At the HSE06 hybrid DFT level, a (11-20)-oriented surface of Ho3CuSiS7 (P6_3, #173) (terminated by Ho (out of HoS), with Ho, S (out of HoS) and S beneath, from the bulk band edges) (remark: 4f levels left out) shows an IP of 4.7 eV. At the r2SCAN+rVV10 level, a (0001)-oriented surface of ε-InSe (Se-terminated, with In beneath, from the bulk band edges) shows an IP of 5.5 eV. According to HSE06 hybrid DFT, a (110)-oriented surface of C8H8BF2LiN2O4 (P2_1/m, #11) (F-terminated, with H (out of CH2), BO (out of BOF), F (out of NF), C, H, COH (out of COH3), CO (out of COH) and C2H beneath, from the bulk band edges) has an IP of 8.9 eV. At the HSE06 hybrid DFT level, a (101)-oriented surface of CoF2 (P4_2/mnm, #136) (F-terminated, with Co beneath, from the bulk band edges) shows an IP of 7.7 eV. At the HSE06 hybrid DFT level, the (001) surface of (H3O)CdCl3 (Pnma) (ending in Cl over Cl and Cd, from the bulk band edges) shows an IP of 8.4 eV. At the r2SCAN meta-GGA level, a (11-20)-oriented surface of KAsF6 (R-3, #148) (F-terminated, with F and F beneath, from the bulk band edges) shows an IP of 10.2 eV. According to r2SCAN+rVV10, a (111)-oriented surface of Pb3SnTe4 (P4/mmm, #123) (PbTe-terminated, with PbTe and PbTe beneath, from the bulk band edges) has an IP of 4.2 eV. According to HSE06 hybrid DFT, a (10-1)-oriented surface of Cu2MoO5 (C2/m, #12) (O-terminated, with O beneath, from the bulk band edges) has an IP of 7.9 eV. At the HSE06 hybrid DFT level, the (11-1) surface of BiMoO4F (C2/m) (ending in O over Mo, O and 2 O, from the bulk band edges) shows an IP of 9.2 eV. At the r2SCAN+rVV10 level, a (001)-oriented surface of Cu2InAlTe4 (I-4, #82) (terminated by half a plane of CuIn, with 2 Te beneath, from the bulk band edges) shows an IP of 4.6 eV. According to r2SCAN+rVV10, a (112)-oriented surface of ordered Mg0.5Cd0.5Te (P-4m2, #115) (MgCdTe2-terminated, with MgCdTe2 beneath, from the bulk band edges) has an IP of 5.8 eV. According to HSE06 hybrid DFT, the (010) surface of SrMg2O3 (Immm) (ending in SrMg2O3 over SrMg2O3, from the bulk band edges) has an IP of 5.6 eV. At the r2SCAN meta-GGA level, a (001)-oriented surface of LiDyP4O12 (C2/c, #15) (O-terminated, with 2 O beneath, from the bulk band edges) (remark: 4f levels left out) shows an IP of 8.2 eV. At the HSE06 hybrid DFT level, the (110) surface of Ag2BeSiTe4 (I-4) (ending in half a plane of AgBe over Te, from the bulk band edges) shows an IP of 5.7 eV. At the r2SCAN+rVV10 level, a (0001)-oriented surface of 4H-SnSe2 (Se-terminated, with Sn beneath, from the bulk band edges) shows an IP of 6.2 eV. According to r2SCAN+rVV10, a (001)-oriented surface of ordered CdTe0.25Se0.75 (Pmm2, #25) (terminated by half a plane of Cd, with TeSe beneath, from the bulk band edges) has an IP of 5.4 eV.